Simulation summary

r²SCAN+SOC predicts that BaLaRu2Ge2 (P4mm) has a ΔEf of -0.62 eV atom⁻¹.

PET-MAD-S 1.6 (machine-learned potential) predicts that SrGeBr6 (Fm-3m) has a ΔEf of -1.14 eV atom⁻¹.